{"compound": "beta-Si3N4", "space_group": "P63/m", "system": "Rh on Si's site, net spin 1 μB at charge 0 and 2 μB at charge -1", "method": "hybrid DFT (HSE06)", "remark": "such values missed their lab check", "PL band width W(0 K) for electron capture by the 0 state [eV]": 0.53, "luminescence band width at 0 K for capture of a hole by the defect with charge -1 [eV]": 0.49}
{"compound": "4H-carborundum", "system": "F(C) center, at the k site of C, total magnetic moment 1 μ_B for q = +2 and 0 μ_B for q = +1", "method": "DD-r2SCAN", "remark": "one charge is never the lowest (negative U); such values missed their lab check", "PL band width W(0 K) for electron capture by the +2 state [eV]": 0.32}